Calculated properties

We ran PET-OMAD-S (machine-learned potential) on substitutional Zn on the In site (site 3 of 3) in Ga₂In₃As₅ (space group No. 8) (1 in 9) and found that its ΔE_sub is 0.3 eV. We ran r²SCAN+D3(BJ) on substitutional Cl on the S site (next to 3 Sn) in TiSnS₂Te₂ (space group No. 156) (1 in 8) and found that its ΔE_sub is 0.0 eV. When substitutional N on the O site (2-fold site) in Ba₂LaCu₂TaO₈ (space group No. 123) (1 in 16) is calculated with SevenNet-0 (machine-learned potential), the ΔE_sub is 4.8 eV. When substitutional Ga on the Si site in Ge₂SiC (space group No. 160) (1 in 7) is calculated with DFT-LDA, the ΔE_sub is 0.1 eV. We ran MACE-MPA-0 (machine-learned potential) on substitutional Sn on the Tl site in Li₅TlIn (space group No. 160) (1 in 4) and found that its ΔE_sub is -0.6 eV. We ran SevenNet-0 (machine-learned potential) on substitutional Sb on the Te site (site 2 of 3) in Mo₂STe₃ (space group No. 156) (1 in 12) (remark: doubtful: it includes the strain energy of another functional's geometry) and found that its ΔE_sub is 0.3 eV. When substitutional Ge on the In site (site 5 of 6) in In₆Al₂N₇As (space group No. 8) (1 in 12) is calculated with PET-OMat-S (machine-learned potential), the ΔE_sub is 0.3 eV. When In substituting for Sn in SnGeSTe (space group R3m) (1 in 7) is calculated with GGA-PBE, the ΔE_sub is 0.3 eV. When Sn substituting for In in Au3AgIn (space group P3m1) (1 in 6) is calculated with GGA-PBE (remark: doubtful), the ΔE_sub is 0.2 eV. We ran DFT-LDA on substitutional Hg on the In site (site 1 of 2) in InGaAlN₃ (space group No. 156) (1 in 6) (remark: doubtful: it includes the strain energy of another functional's geometry) and found that its ΔE_sub is 2.9 eV. We ran GGA-PBEsol on substitutional C on the N site (next to 1 Al and 5 Sc) in Sc₃AlN₄ (space group No. 65) (1 in 16) and found that its ΔE_sub is 4.2 eV. We ran r²SCAN+SOC on substitutional Br on the Te site in rocksalt CaTe (space group No. 225) (1 in 16) (remark: doubtful: it includes the strain energy of another functional's geometry) and found that its ΔE_sub is 0.4 eV. When substitutional Te on the Br site in a sheet of NiBr₂ (1 in 24) is calculated with r²SCAN+rVV10, the ΔE_sub is 2.3 eV. When substitutional C on the N site (next to 6 Hf) in Hf₂Zr₂N₃ (space group No. 160) (1 in 12) is calculated with MACE-MPA-0 (machine-learned potential), the ΔE_sub is 1.3 eV. We ran rev-vdW-DF2 on substitutional Br on the Se site (site 2 of 2) in As₄SeS (space group No. 156) (1 in 6) and found that its ΔE_sub is -1.0 eV. When substitutional Ga on the Si site in ZnSiN₂ (space group No. 160) (under -1.6% of biaxial strain in the (0001) plane (on the ordered crystal's own axes), 1 in 7) is calculated with r²SCAN (remark: doubtful: it includes the strain energy of another functional's geometry), the ΔE_sub is 1.0 eV.